First-principles data

crystal & case & functional & remark & result \\
\hline
Al(C₂H₅)Cl₂(ads) on Al₃Sc(111) with Al/Sc termination & - & detailed balance with unit sticking on r2SCAN+rVV10//rev-vdW-DF2 & the same calculation in rev-vdW-DF2 missed its lab check on binding energies & log10 of the desorption rate constant in s⁻¹ (200 °C) -1.9; log10 of the desorption rate constant in s⁻¹ (300 °C) 1.4; log10 of the desorption rate constant in s⁻¹ (400 °C) 3.7 \\
Zn substituting for Al at the 180° domain wall on (10-10) in wurtzite AlN & IDB* boundary (zigzag), defect carrying charge -1, sheet density of one defect per 93 Å² & r2SCAN on r2SCAN+rVV10 geometries & not checked against measurements; uncorrected for its images' field, which can attract the wall & binding energy to the wall (positive if they attract) 0.047 eV; size of its energy difference between the two domains 0.000 eV \\